r2SCAN+U gives RbZn2NpCl8 (space group R-3) a principal component of the electric field gradient at the rubidium site of 1.81 ×10²¹ V/m², a η of the EFG at Rb of 0.00, a magnitude of the Rb quadrupole coupling constant of 5.84 MHz, a highest-frequency Rb NQR line of 2.92 MHz, a principal component of the electric field gradient at the zinc site of -4.92 ×10²¹ V/m² and a η of the EFG at Zn of 0.00.